First-principles data

PBEsol run on N diffusion along the Σ13 (320)[001] symmetric tilt grain boundary in fcc Cu (remark: the same calculation in r2SCAN missed its lab check) finished: N_i migration barrier, [001] direction = 0.70 eV, N_i migration barrier, [2-30] direction = 1.34 eV
r2SCAN run on diffusion of N along the coincidence interface between Cu(111) and Ti-terminated TiN(111), near-coincidence 4:3 cell, rotated through 30°, TiN layer under -2.4% and -2.4% in-plane strain (remark: this method missed its lab check; an idealized interface) finished: N_i migration barrier, [-101] direction = 0.84 eV, N_i migration barrier, [1-21] direction = 0.84 eV
RPBE run on N diffusion along the coincidence interface of Ru(0001) with N-terminated TiN(111), matched at 16:13 surface cells, rotated by 13.9°, TiN strained by 0.3% and 0.3% (remark: the same calculation in r2SCAN missed its lab check; an idealized interface; some host atoms leave their sites in the lowest form) finished: N_i migration barrier, [2-1-10] direction = 1.58 eV, N_i migration barrier, [01-10] direction = 1.58 eV